{"formula": "Zr4C2O (001) surface", "sg": "C2/m", "xc": "r²SCAN", "E_surf [J/m^2]": 1.76}
{"formula": "ordered CdSnAs1.5P0.5", "sg": "C2", "xc": "Boltzmann equation in r2SCAN+rVV10", "off-diagonal share of the lattice thermal conductivity at 300 K from r2SCAN Boltzmann transport [%]": 0.79, "max-to-min anisotropy ratio of the phonon thermal conductivity at 300 K from r²SCAN BTE calculations": 1.09, "κ_lat along the lowest-conductivity axis (T = 300 K, BTE, r²SCAN) [W/mK]": 7.91, "mean phonon Γ/ω at 300 K (r2SCAN BTE) [%]": 1.27, "average κL at 300 K (BTE, r2SCAN) [W/mK]": 8.31}
{"formula": "CaMg3(CO3)4", "sg": "R-3", "xc": "r²SCAN", "bulk modulus [GPa]": 107}
{"formula": "NiCrO4·H2O", "sg": "C2/c", "xc": "r2SCAN+U", "remark": "without scattering by spins", "lattice thermal conductivity along the a axis at 300 K from the Boltzmann transport equation with r2SCAN+U [W/mK]": 4.08, "lattice thermal conductivity along the b axis at 300 K (BTE, r2SCAN+U) [W/mK]": 4.06, "r²SCAN+U Boltzmann transport lattice thermal conductivity κ_lat along [001] at 300 K [W/mK]": 2.98, "r2SCAN+U Boltzmann-transport lattice thermal conductivity κl along the highest-κ direction at 300 K [W/mK]": 4.20, "average lattice thermal conductivity of the isotopically pure crystal at 300 K (BTE, r2SCAN+U) [W/mK]": 3.75}
{"formula": "ordered Mg0.75Zn0.25Te", "sg": "I-42m", "xc": "DD-r2SCANH with spin-orbit coupling", "offset of the lowest direct gap above the band gap computed with DD-r²SCANH [eV]": 0.00}
{"formula": "Hf3GeN", "sg": "Cmcm", "xc": "Ziman's formula (on r2SCAN's electron-phonon coupling, with PBEsol's spin-orbit correction)", "temperature coefficient of resistivity (TCR) due to electron-phonon scattering at 300 K [% per K]": 0.383}
{"formula": "MgFeC2", "sg": "Amm2", "case": "gap: HSE06, wavelength: 193, period: 100, width: 30, height: 150", "xc": "Meep, on PBEsol", "extinction ratio of the wire-grid polariser at a wavelength of 193 nm [dB]": 21.4, "wire-grid polarizer transmittance at 193 nm [%]": 28}
{"formula": "CdSnAsP", "sg": "I2_12_12_1", "xc": "r2SCAN with independent particles and HSE06's gap", "spread in the absorption edge across light polarizations [eV]": 0.12, "ε∞ (IPA)": 11.30, "theoretical maximum solar cell efficiency for a film 500 nm thick [%]": 22.3, "α(589 nm) [per μm]": 12.34}
{"formula": "Y2Ir3Si", "sg": "R-3m", "xc": "r2SCAN with the coupling to phonons", "electronic specific heat coefficient γ calculated with r2SCAN [mJ/(mol K²)]": 13.45}
{"formula": "ordered Cd0.2Zn0.8Se0.8S0.2", "sg": "Imm2", "xc": "G₀W₀@r2SCAN (with r2SCAN's spin-orbit coupling added)", "calculated lowest direct G₀W₀ quasiparticle gap including SOC [eV]": 2.47, "calculated difference between the direct and fundamental band gaps (G0W0+SOC) [eV]": 0.00}
{"formula": "CaCN2", "sg": "R-3m", "xc": "HSE06", "calculated smallest direct gap [eV]": 5.64}
{"formula": "CsBa2Bi2O7", "sg": "I4/mmm", "xc": "r²SCAN", "D_calc [g/cm³]": 7.41, "E_hull (compound itself excluded from the hull) [meV/atom]": 19, "atomisation energy per atom [eV/atom]": 4.27, "density of states at the Fermi level [per eV per atom]": 0.10}
{"formula": "Ba3Ge2Sb4", "sg": "P2_1/c", "xc": "HSE06 with spin-orbit coupling where it matters, at 300 K", "electron density-of-states effective mass (HSE06) [m₀]": 1.14}
{"formula": "CaNb3O6 (101) surface", "sg": "Immm", "xc": "r²SCAN", "E_surf [J/m^2]": 0.67}
{"formula": "Zr5Si3", "sg": "I4/mcm", "xc": "r²SCAN", "product of bulk resistivity and electron mean free path [10⁻¹⁶ Ω m²]": 23.7, "resistivity × electron MFP, best axis [10⁻¹⁶ Ω m²]": 13.5, "ρλ along the worst axis [10⁻¹⁶ Ω m²]": 38.1, "spin polarization of the current (negative for minority spin) [%]": 0.00}
{"formula": "K2MgGeTe4", "sg": "I-42m", "xc": "r2SCAN+rVV10 with independent particles and G0W0's gap, at long wavelengths", "long-wavelength birefringence in the independent-particle approximation": 0.200, "index of refraction n(λ → ∞) at the independent-particle level": 2.45}
{"formula": "SrZn2N2", "sg": "P-3m1", "xc": "r²SCAN", "atomic volume [Å³ per atom]": 13.4}
{"formula": "Bi2GeSe4", "sg": "R3m", "xc": "r2SCAN+rVV10", "D_calc [g/cm³]": 7.01, "E_hull (compound itself excluded from the hull) [meV/atom]": 47, "atomisation energy per atom [eV/atom]": 3.19}
{"formula": "Mn(SeO3)2", "sg": "P2_1/c", "xc": "r2SCAN, at 300 K with vibrations", "phonon-corrected volume V at 300 K from the r2SCAN meta-GGA [Å³ per atom]": 14.15}
{"formula": "Ca3SnN3", "sg": "R-3", "case": "(2-1-13) surface", "xc": "r²SCAN", "E_surf [J/m^2]": 0.84}
{"formula": "InNb3N4", "sg": "Pm-3m", "xc": "r²SCAN", "magnetic moment [μ_B/atom]": 0.00}
{"formula": "ScAlO3 perovskite (112) surface", "sg": "Pnma", "xc": "r²SCAN", "IP [eV]": 6.84}
{"formula": "Th2N2Te", "sg": "I4/mmm", "xc": "r²SCAN", "percentage of the positive CTE contribution offset by negative-Grüneisen modes at 300 K (r2SCAN) [%]": 0.00, "αV/3 at 300 K (r2SCAN, full QHA) [ppm/°C]": 10.6}
{"formula": "Sc3Al5O12", "sg": "Ia-3d", "xc": "r2SCANh", "remark": "without LO-TO splitting", "ω_max(Γ) [cm-1]": 937}
{"formula": "Sc3Tc (20-21) surface", "sg": "P6_3/mmc", "xc": "r²SCAN", "E_surf [J/m^2]": 1.16}
{"formula": "Cu2SiTe3", "sg": "Cc", "xc": "HSEsol", "calculated smallest direct gap [eV]": 1.10, "D_calc [g/cm³]": 5.87, "E_hull (compound itself excluded from the hull) [meV/atom]": -5, "observed": "Cu2SiTe3 (cubic): density = 5.47 g/cm³ (possibly tetragonal)"}
{"formula": "YSc3O6", "sg": "Ia-3", "xc": "r²SCAN", "D_calc [g/cm³]": 4.21, "E_hull (compound itself excluded from the hull) [meV/atom]": 33, "atomisation energy per atom [eV/atom]": 7.15}
{"formula": "LuTiB4 (0001) surface", "sg": "P6/mmm", "xc": "r²SCAN", "E_surf [J/m^2]": 3.23}
{"formula": "LiPtGe", "sg": "Pnma", "xc": "r2SCAN+rVV10", "atomic volume [Å³ per atom]": 16.0}
{"formula": "Cu3Al3SiSe8", "sg": "P-4", "xc": "Boltzmann equation in r2SCAN", "max-to-min anisotropy ratio of the phonon thermal conductivity at 300 K from r²SCAN BTE calculations": 1.09, "κ_lat along the lowest-conductivity axis (T = 300 K, BTE, r²SCAN) [W/mK]": 4.90, "mean relative phonon linewidth at 300 K (r2SCAN) [%]": 1.6, "average κL at 300 K (BTE, r2SCAN) [W/mK]": 5.04}
{"formula": "Sc4GeSe3", "sg": "C2/m", "xc": "r²SCAN", "magnetic moment [μ_B/atom]": 0.00}
{"formula": "BiSb3Te3", "sg": "R3m", "xc": "r2SCAN+rVV10", "formation energy from the elements [eV/atom]": -0.13}